Simulation summary

Crystal  Symmetry  Method  Mean atoms-in-molecules (AIM) charge on Li [e]  Mean atoms-in-molecules (AIM) charge on Sr [e]  Mean atoms-in-molecules (AIM) charge on Yb [e]  Mean atoms-in-molecules (AIM) charge on Bi [e]  Mean atoms-in-molecules (AIM) charge on Sb [e]
Li₃Sr₂YbBiSb₂  Amm2  r2SCAN+rVV10  0.86  1.35  1.31  -2.29  -2.16